DFT results

* ScHCl (space group R-3m): vdW-DF3-opt2 monolayer ionization potential 4.01 eV, vacuum potential step across an isolated monolayer 0.00 eV, theoretical band gap increase from bulk to freestanding monolayer 0.00 eV, total magnetic moment per area of an isolated single layer 0 μB per nm², energy of exfoliation 16.3 meV/Å^2